Calculated properties

When ordered Ta0.5Nb0.5WMo4 in P-1 is calculated with r2SCAN+SOC, the formation energy per atom is -0.1 eV/atom. When InAl3Sb2P2 in P3m1 is calculated with PET-OMat-S (machine-learned potential), the formation energy per atom is -0.3 eV/atom. When BiSb3SeTe5 in R3m is calculated with PET-OMAD-S (machine-learned potential) (remark: doubtful: it includes the strain energy of another functional's geometry), the formation energy per atom is -0.2 eV/atom. When Cd2MnI2Cl4 in C2/m is calculated with optB86b-vdW (remark: doubtful: it includes the strain energy of another functional's geometry), the formation energy per atom is -1.1 eV/atom.